First-principles data

O_N (next to 1 Al) in In3AlN3P in P3m1, No. 156 (substituted fraction x = 1/12) was studied in HSE, where its ΔE_sub equals -2.0 eV.

Within GGA-PBEsol, a (11-20) film of RhPd (about 10 Å thick) is found to have an a-axis length of 4.687 Å, a lattice parameter b of 8.858 Å, a mean distance to the closest neighbouring atom of 2.615 Å and a thickness excluding van der Waals radii of 8.106 Å.